Simulation summary

At the DFT (r2SCAN) level, the point defect V_O⁰ (site 1 of 3) in WMnSr₂O₆ [P2₁/c] (40-atom host supercell) (remark: not the ground state) shows a total spin moment per cell of 18 Bohr magnetons and a highest spin moment of any atom of 4.257 Bohr magnetons.